Computed values

| compound | system | functional | remark | energy of the segregated solute minus that of the solute on a substitutional site in bulk NiSi [eV] |
|---|---|---|---|---|
| Mn_Si substitutional defect at the (011) twin boundary in MnP-type NiSi | substituting for Si 2.0 Å from the boundary plane, one solute atom per 0.66 nm² | r²SCAN | not checked against measurements | 0.21 |